Simulation summary

Cs3CuFeO4 (C2/c, #15) / r2SCAN / maximum atomic magnetic moment μ_max 3.59 μ_B / spontaneous magnetization 0.00 T / energy by which FM order is favored over the best competing order -1 meV per magnetic atom
K2Co(CO3)2 (P-1, #2) / r2SCAN+rVV10 / maximum atomic magnetic moment μ_max 2.57 μ_B / spontaneous magnetization 0.00 T